Computed values

At the HSE06 level, an In vacancy near the interface of Al2O3 on In-terminated InP(001) (0.2 Å into the InP from interface 1, the upper cation-terminated (001) face of InP against Al2O3, site bonded to 3 O + 2 P) (remark: one site in one model; one charge is only metastable; includes a wider rearrangement of the stack; not converged with the cell's size; a charge may be bound only by the small cell; this method missed its lab check) shows a -1/-2 CTL relative to the InP VBM of -0.24 eV, an energy from the -1/-2 defect transition level up to the InP CBM of 1.56 eV, a defect level (-1/-2) above EV of a-Al2O3 of 1.47 eV and an EC − Et (-1/-2, a-Al2O3) of 3.96 eV.